| compound | case | theory | remark | solute segregation energy from a bulk interstitial position in CuAl2 (negative for binding) [eV] |
|---|---|---|---|---|
| interstitial C at the metastable form of the Σ5 (310)[001] symmetric tilt grain boundary in θ-CuAl2 | most stable interstitial site, one solute atom per 0.91 nm² | DFT (r2SCAN) | not checked against measurements; a lower structure may exist | -0.68 |